| formula | space group | system | method | remark | result | observed |
|---|---|---|---|---|---|---|
| ZnMgPN$_3$ | Cc | - | r²SCAN+rVV10 | - | average volume per atom 10.6 Å^3/atom | - |
| Ga$_2$InP$_3$ | Cc | - | r²SCAN+rVV10 | - | LTC in the direction of easiest heat flow at room temperature from the phonon Boltzmann equation at the r2SCAN level 41.73 W m-1 K-1 | - |
| Y3Co2B2N3 | I4/mmm | - | r2SCAN meta-GGA | - | average volume per atom 11.9 Å^3/atom | - |
| GaNb$_5$Sb$_2$ (111) surface | I4/mcm | - | r2SCAN meta-GGA | - | specific surface energy 1.84 J/m2 | - |
| GaAs (gallium(III) arsenide) | - | - | Boltzmann equation in r²SCAN+rVV10 | - | Wigner coherence term as a fraction of the total lattice thermal conductivity at room temperature (r2SCAN, Boltzmann transport) 0.32 %; max-to-min anisotropy ratio of the phonon thermal conductivity at room temperature from r²SCAN BTE calculations 1.00; lattice thermal conductivity along the least conductive direction at room temperature (dispersion-corrected r2SCAN) 45.97 W m-1 K-1; r2SCAN BTE mode-averaged phonon linewidth normalized by frequency at room temperature 0.52 %; average lattice thermal conductivity at room temperature from the Boltzmann transport equation with r2SCAN 45.97 W m-1 K-1 | thermal conductivity 0.46 W/(cm K) (300 K) |
| VMg$_4$O$_5$ | I4/m | - | Boltzmann equation in r²SCAN+U | without scattering by spins | lowest directional κ$_L$ at room temperature (r2SCAN+U, phonon BTE) 33.13 W m-1 K-1; orientation-averaged phonon thermal conductivity at room temperature from r²SCAN+U Boltzmann transport calculations 33.58 W m-1 K-1 | - |
| ZnIn2GeN4 | Pmn21 | temperature: 600, bands: hse06, carriers: electrons, doping: 19 | r²SCAN's bands fitted to HSE06's (with spin-orbit coupling) | - | SOC-included HSE06 gap of the input bands 1.71 eV | - |
| V$_3$S | I$\bar{4}$2m | - | r2SCAN meta-GGA | - | ρ$_{ph}$(300 K) along the best-conducting direction (r2SCAN, SOC-corrected where applicable) 126.85 μΩ cm | - |